Calculated properties

According to HISS, BaAg3Ge in I4mm has a lowest Γ-point phonon frequency excluding acoustic modes (imaginary reported as negative) of 10.00 cm⁻¹.
At the r²SCAN+D3(BJ) level, W3MoS5Se3 in P3m1 shows a lowest Γ-point phonon frequency excluding acoustic modes (imaginary reported as negative) of 16.67 cm⁻¹.
At the r²SCAN level, Ti₂Se in #194 (on the lattice of Zr2Se) shows a lowest Γ-point phonon frequency excluding acoustic modes (imaginary reported as negative) of 74.98 cm⁻¹.
According to HSE03, RhNiAl2 in Cmmm (remark: doubtful: it relaxed to a cell whose proportions differ from the given one's by over 8%) has a lowest Γ-point phonon frequency excluding acoustic modes (imaginary reported as negative) of 120.3 cm⁻¹.
At the GGA-PBEsol level, ScGaAlN₃ in #156 (-0.5% uniaxial strain along [1-100]) shows a lowest Γ-point phonon frequency excluding acoustic modes (imaginary reported as negative) of 132.3 cm⁻¹, an average lattice thermal conductivity at 300 K of 10.71 W/(m·K), a lattice thermal conductivity perpendicular to the c axis at 300 K of 12.09 W/(m·K), a c-axis κ_lat at 300 K of 7.957 W/(m·K) and an orientation-averaged phonon thermal conductivity at 300 K for isotopically pure material of 10.75 W/(m·K).
At the vdW-DF-C09 level, Cd₂Si in #225 shows a lowest Γ-point phonon frequency excluding acoustic modes (imaginary reported as negative) of 115.5 cm⁻¹.
At the r²SCAN level, Heusler MnPd2Ge in Fm-3m shows a lowest Γ-point phonon frequency excluding acoustic modes (imaginary reported as negative) of 102.4 cm⁻¹.
According to GGA-PBEsol, MnZnP₂O₇ in #5 has a lowest Γ-point phonon frequency excluding acoustic modes (imaginary reported as negative) of 88.19 cm⁻¹.
According to PET-MAD-S 1.6 (machine-learned potential), B₃PAsSb in #156 has a lowest Γ-point phonon frequency excluding acoustic modes (imaginary reported as negative) of 101.2 cm⁻¹, an average lattice thermal conductivity at 300 K of 185.6 W/(m·K), a lattice thermal conductivity perpendicular to the c axis at 300 K of 229.2 W/(m·K), a c-axis κ_lat at 300 K of 98.42 W/(m·K) and an orientation-averaged phonon thermal conductivity at 300 K for isotopically pure material of 215.4 W/(m·K).
According to PET-OMat-S (machine-learned potential), IrPdGeSi in #31 has a lowest Γ-point phonon frequency excluding acoustic modes (imaginary reported as negative) of 85.33 cm⁻¹.
According to N12, PdAg3Zn4 in P4/mmm has a lowest Γ-point phonon frequency excluding acoustic modes (imaginary reported as negative) of 41.07 cm⁻¹.
According to r²SCAN, Ag₃Sn₄ in #166 has a lowest Γ-point phonon frequency excluding acoustic modes (imaginary reported as negative) of 39.91 cm⁻¹.
At the PET-OMat-S (machine-learned potential) level, Sr₂MgSe₃ in #164 shows a lowest Γ-point phonon frequency excluding acoustic modes (imaginary reported as negative) of 70.87 cm⁻¹, an average lattice thermal conductivity at 300 K of 2.394 W/(m·K), a lattice thermal conductivity perpendicular to the c axis at 300 K of 2.153 W/(m·K), a c-axis κ_lat at 300 K of 2.878 W/(m·K) and an orientation-averaged phonon thermal conductivity at 300 K for isotopically pure material of 2.427 W/(m·K).
At the PET-OMAD-S (machine-learned potential) level, BSi₂As in #122 (at 1.5 GPa) shows a lowest Γ-point phonon frequency excluding acoustic modes (imaginary reported as negative) of 142.9 cm⁻¹.
At the PET-OMAD-S (machine-learned potential) level, GaAl₇N₄Sb₄ in #160 shows a lowest Γ-point phonon frequency excluding acoustic modes (imaginary reported as negative) of -46.18 cm⁻¹.
At the HSE level, ZnTeO₄ in #13 (on the lattice of ZnWO4) shows a lowest Γ-point phonon frequency excluding acoustic modes (imaginary reported as negative) of 119.9 cm⁻¹.
According to PET-OMat-S+D3(BJ) (machine-learned potential), SrPbN₂ in #122 has a lowest Γ-point phonon frequency excluding acoustic modes (imaginary reported as negative) of 121.4 cm⁻¹.
According to HSE, In₂SiS in #166 has a lowest Γ-point phonon frequency excluding acoustic modes (imaginary reported as negative) of 63.26 cm⁻¹.
According to GGA-PBEsol, SnGeSi₂O₈ in #65 has a lowest Γ-point phonon frequency excluding acoustic modes (imaginary reported as negative) of 154.7 cm⁻¹, a mean clamped-ion dielectric constant of 4.034, an average lattice thermal conductivity at 300 K of 26.34 W/(m·K), an orientation-averaged phonon thermal conductivity at 300 K for isotopically pure material of 27.33 W/(m·K) and an orientationally averaged refractive index in the long-wavelength limit of 2.009.
At the GGA-PBEsol level, Na₃Sr₃P₂Sb in #189 shows a lowest Γ-point phonon frequency excluding acoustic modes (imaginary reported as negative) of 75.58 cm⁻¹.
According to PET-MAD-S 1.6 (machine-learned potential), MgIn₂S₄ in #111 has a lowest Γ-point phonon frequency excluding acoustic modes (imaginary reported as negative) of 66.22 cm⁻¹.
According to GGA-PBEsol, beta-TeO₃ (-2% biaxial strain in the (0001) plane) has a lowest Γ-point phonon frequency excluding acoustic modes (imaginary reported as negative) of 195.8 cm⁻¹, an average lattice thermal conductivity at 300 K of 53.33 W/(m·K), a lattice thermal conductivity perpendicular to the c axis at 300 K of 45.04 W/(m·K), a c-axis κ_lat at 300 K of 69.91 W/(m·K) and an orientation-averaged phonon thermal conductivity at 300 K for isotopically pure material of 55.26 W/(m·K).
According to HSE, RhCo₂Sn in #123 has a lowest Γ-point phonon frequency excluding acoustic modes (imaginary reported as negative) of 127.6 cm⁻¹.
According to SevenNet-0 (machine-learned potential), Y₃Zn₂Si in #123 has a lowest Γ-point phonon frequency excluding acoustic modes (imaginary reported as negative) of 62.53 cm⁻¹.
According to GGA-PBEsol, Sc6Sb2PS3 in C2/m has a lowest Γ-point phonon frequency excluding acoustic modes (imaginary reported as negative) of 88.58 cm⁻¹.
At the PET-MAD-S 1.6 (machine-learned potential) level, Ag₂CuIn in #216 shows a lowest Γ-point phonon frequency excluding acoustic modes (imaginary reported as negative) of 99.59 cm⁻¹.
According to PET-OMAD-S (machine-learned potential), RbCdSbBr₃Cl₃ in #1 has a lowest Γ-point phonon frequency excluding acoustic modes (imaginary reported as negative) of 21.78 cm⁻¹.
At the LDA level, SnBr2 in C2/m (+1.5% uniaxial strain along [100]) shows a lowest Γ-point phonon frequency excluding acoustic modes (imaginary reported as negative) of 26.61 cm⁻¹.
At the GGA-PBEsol level, CaSrZnN₂ in #107 shows a lowest Γ-point phonon frequency excluding acoustic modes (imaginary reported as negative) of 120.4 cm⁻¹, an average lattice thermal conductivity at 300 K of 4.357 W/(m·K), a lattice thermal conductivity perpendicular to the c axis at 300 K of 4.244 W/(m·K), a c-axis κ_lat at 300 K of 4.583 W/(m·K) and an orientation-averaged phonon thermal conductivity at 300 K for isotopically pure material of 4.424 W/(m·K).
At the PET-OMat-S (machine-learned potential) level, Sc₃NiCu₂ in #65 shows a lowest Γ-point phonon frequency excluding acoustic modes (imaginary reported as negative) of 42.39 cm⁻¹.
At the r²SCAN+D3(BJ) level, Mg2GaPN4 in Pmn21 (-0.8% biaxial strain in the (001) plane) shows a lowest Γ-point phonon frequency excluding acoustic modes (imaginary reported as negative) of 155.9 cm⁻¹, a mean clamped-ion dielectric constant of 4.317 and an orientationally averaged refractive index in the long-wavelength limit of 2.078.
At the r²SCAN level, Ta₇Ir in #139 shows a lowest Γ-point phonon frequency excluding acoustic modes (imaginary reported as negative) of 109.6 cm⁻¹.